| crystal | case | theory | remark | result |
|---|---|---|---|---|
| bare (0001) face of ruthenium | reaction HfCl4 → HfCl3* + Cl* at a full inhibitor layer of benzenethiol (bound by PhSH → C6H5S* + ½ H2; 1.9 per nm²), 1.57 nm² surface unit cell, gas-phase pressure of 10 Pa | transition-state theory on r2SCAN+rVV10 | not checked against measurements; from a constrained structure, not a true saddle; may include the layer's own decomposition; the inhibitors move aside, over an unknown barrier; with estimated vibrations | base-10 logarithm of the Arrhenius A factor for reaction from the adsorbed precursor state in s⁻¹ at 250 °C 13.1; log10(r_fwd / s⁻¹) per site at 250 °C, reverse reaction neglected 4.1 |
| bare (111) face of copper | reaction [C4H9S]* + SiH(NMe2)3 → NMe2* + [C4H9S]SiH(NMe2)2 (SiH(NMe2)3 = tris(dimethylamino)silane) at a full inhibitor layer of butanethiol (bound by BuSH → C4H9S* + ½ H2; 6.1 per nm²), less one molecule per cell,, 1.48 nm² surface unit cell, gas-phase pressure of 10 Pa | transition-state theory on r2SCAN+rVV10 | not checked against measurements; from a constrained structure, not a true saddle; with estimated vibrations | base-10 logarithm of the Arrhenius A factor for reaction from the adsorbed precursor state in s⁻¹ at 250 °C 12.1; log10 of the surface reaction rate constant relative to the adsorbed state, k in s⁻¹, T = 250 °C -19.9 |
| amorphous HfO2 with 6.7 OH/nm² | reaction InCp → In* + C5H5* (InCp = (cyclopentadienyl)indium), 1.19 nm² surface unit cell, gas-phase pressure of 10 Pa | transition-state theory on r2SCAN+rVV10 | this method missed its lab check on sticking probabilities; one patch of a glass that a learned potential made; with estimated vibrations | base-10 logarithm of the Arrhenius A factor for reaction from the adsorbed precursor state in s⁻¹ at 250 °C 11.9; log10 of the surface reaction rate constant relative to the adsorbed state, k in s⁻¹, T = 250 °C 6.3 |
| TiN(111), with a full layer of O in the places of the next N, and H on one O in three, carrying the product of Ru(chd)(CO)3 → Ru(chd)(CO)2* + CO | reaction Ru(chd)(CO)2* + H2 → Ru(chd)(CO)(H2)* + CO, 0.93 nm² surface unit cell, gas-phase pressure of 10 Pa | transition-state theory on r2SCAN+rVV10 | not checked against measurements; the ligand could probably leave far faster unaided; the saddle may be that of another motion; with estimated vibrations | base-10 logarithm of the Arrhenius A factor for reaction from the adsorbed precursor state in s⁻¹ at 250 °C 10.6; log10 of the surface reaction rate constant relative to the adsorbed state, k in s⁻¹, T = 250 °C -7.1 |